Calculations on a surface Al atom (bonded to 5 O; 0.6 Å below the adsorbate-free surface's top heavy atom) beside reacted ZnMe2 (split into CH3Zn (on O) and CH3 (on Al)) on bare (0001) surface of α-Al2O3 (adsorbed at a surface density of 0.73 × 10¹⁴ per cm²) with r2SCAN ΔSCF on r2SCAN+rVV10 geometries (remark: its lab check passed, but had no case like this; its calibration, in a metal, may not carry over; other products may be lower) yield an Al 2p3/2 binding energy (referenced to the vacuum level of the adsorbate-free surface, calibrated to one measured line) of 78.49 eV. With PBEsol ΔSCF on r2SCAN+rVV10 geometries, we obtain for an Al atom (in CH3Al; bonded to C, and to 3 Co of the surface) of reacted AlMe3 (split into CH3Al (on Co) and 2 × CH3 (on Co)) on uncovered (0001) face of cobalt (adsorbed at a surface density of 1.19 × 10¹⁴ per cm²) (remark: its lab check passed, but had no case like this; its calibration, in a metal, may not carry over; other products may be lower) a binding energy of the Al 2p3/2 photoemission line (zero at the Fermi level, calibrated using one measured line) of 72.53 eV. Calculations on a surface Al atom (bonded to 6 Ni and 4 Al, and to Cl of the adsorbate; 0.1 Å above the adsorbate-free surface's top heavy atom; one of 3 alike) beside reacted GeCl4 (split into Cl3Ge (on Al and Ni) and Cl (on Al and Ni)) on clean NiAl(110) slab (adsorbed at a surface density of 1.08 × 10¹⁴ per cm²) with PBEsol ΔSCF on r2SCAN+rVV10 geometries (remark: its lab check passed, but had no case like this; its calibration, in a metal, may not carry over; other products may be lower) yield a binding energy of the Al 2p3/2 photoemission line (zero at the Fermi level, calibrated using one measured line) of 72.86 eV. Calculations on a surface Al atom (bonded to 9 Al, and to Mo of the adsorbate; 0.1 Å above the adsorbate-free surface's top heavy atom; one of 3 alike) beside the adsorbed product of the step Mo(CO)6 → Mo(CO)5* + CO* on bare Al(111) (coverage 0.91 per nm²) with r2SCAN ΔSCF on r2SCAN+rVV10 geometries (remark: its lab check passed, but had no case like this; the product may have lower forms) yield a binding energy of the Al 2p3/2 photoemission line (zero at the Fermi level, calibrated using one measured line) of 72.75 eV, a binding energy offset of the aluminum 2p3/2 photoemission peak from the substrate's own peak of 0.10 eV, an initial-state term of ΔEB(Al 2p3/2) relative to the substrate line of 0.18 eV and a ΔBE_final(Al 2p3/2) vs. substrate peak of -0.08 eV. Calculations on a surface Al atom (bonded to 3 N, and to N of the adsorbate; level with the adsorbate-free surface's top heavy atom) beside intact adsorbed HNMe2 on clean AlN(10-10) slab (adsorbed at a surface density of 1.08 × 10¹⁴ per cm²) with HSE06 ΔSCF on r2SCAN+rVV10 geometries (remark: its lab check passed, but had no case like this; its calibration, in a metal, may not carry over) yield an Al 2p3/2 binding energy (referenced to the vacuum level of the adsorbate-free surface, calibrated to one measured line) of 77.67 eV. With r2SCAN ΔSCF on r2SCAN+rVV10 geometries, we obtain for a surface Al atom (bonded to 6 Ru and 3 Al, and to Mo of the adsorbate; 0.2 Å below the adsorbate-free surface's top heavy atom) beside intact adsorbed MoOCl4 on clean RuAl(110) slab (adsorbed at a surface density of 1.00 × 10¹⁴ per cm²) (remark: its lab check passed, but had no case like this; its calibration, in a metal, may not carry over; at best metastable, as a reacted form is lower) a binding energy of the Al 2p3/2 photoemission line (zero at the Fermi level, calibrated using one measured line) of 71.70 eV. With PBEsol ΔSCF on r2SCAN+rVV10 geometries, we obtain for an Al atom (bonded to 2 C and Cl, and to O of the surface) of intact adsorbed AlMe2Cl on hydroxylated monoclinic HfO2(-111), with 2.3 terminal OH and 2.3 bridging OH per nm² (coverage 0.76 per nm²) (remark: its lab check passed, but had no case like this; its calibration, in a metal, may not carry over) an Al 2p3/2 binding energy (referenced to the vacuum level of the adsorbate-free surface, calibrated to one measured line) of 77.99 eV. Calculations on an Al atom (bonded to 3 C, and to O of the surface) of intact adsorbed AlMe3 on amorphous SiO2 with 4.1 OH per nm² (coverage 0.69 per nm²) with r2SCAN ΔSCF on r2SCAN+rVV10 geometries (remark: its lab check passed, but had no case like this; one small patch, and a learned potential made the glass; the surface is metastable, as it has a lower form; its calibration, in a metal, may not carry over; at best metastable, as a reacted form is lower) yield an Al 2p3/2 binding energy (referenced to the vacuum level of the adsorbate-free surface, calibrated to one measured line) of 77.70 eV. With HSE06 ΔSCF on r2SCAN+rVV10 geometries, we obtain for an Al atom (in C4H10Al; bonded to 2 C, and to 2 O of the surface) of reacted AlEt3 (split into C4H10Al (on O) and C2H5 (on Ga)) on am-InGaZnO4 with a surface OH concentration of 6.9 per nm² (adsorbed at a surface density of 0.86 × 10¹⁴ per cm²) (remark: its lab check passed, but had no case like this; one small patch, and a learned potential made the glass; the surface is metastable, as it has a lower form; its calibration, in a metal, may not carry over; other products may be lower) an Al 2p3/2 binding energy (referenced to the vacuum level of the adsorbate-free surface, calibrated to one measured line) of 77.88 eV. With PBEsol ΔSCF on r2SCAN+rVV10 geometries, we obtain for an Al atom (in C2H6Al; bonded to 2 C, and to 4 W of the surface) of the adsorbed product of the step AlMe3 → AlMe2* + Me* on uncovered (110) face of tungsten (adsorbed at a surface density of 0.88 × 10¹⁴ per cm²) (remark: its lab check passed, but had no case like this; its calibration, in a metal, may not carry over; the product may have lower forms) a binding energy of the Al 2p3/2 photoemission line (zero at the Fermi level, calibrated using one measured line) of 72.26 eV. Calculations on an Al atom (bonded to H and 2 C, and to 3 Si of the surface) of intact adsorbed AlHMe2 on bare Si(100) in the p(2×2) buckled-dimer reconstruction (adsorbed at a surface density of 0.85 × 10¹⁴ per cm²) with r2SCAN ΔSCF on r2SCAN+rVV10 geometries (remark: its lab check passed, but had no case like this; its calibration, in a metal, may not carry over; at best metastable, as a reacted form is lower; less sure, as electrons probably drifted into a level that the hole pulls down) yield an Al 2p3/2 binding energy (referenced to the vacuum level of the adsorbate-free surface, calibrated to one measured line) of 79.70 eV. Calculations on an Al atom (bonded to 3 C, and to O of the surface) of intact adsorbed AlEt3 on (2×2)-O_fcc/Ir(111) at θ_O = 0.25 (adsorbed at a surface density of 0.98 × 10¹⁴ per cm²) with PBEsol ΔSCF on r2SCAN+rVV10 geometries (remark: its lab check passed, but had no case like this; its calibration, in a metal, may not carry over; at best metastable, as a reacted form is lower) yield a binding energy of the Al 2p3/2 photoemission line (zero at the Fermi level, calibrated using one measured line) of 71.55 eV.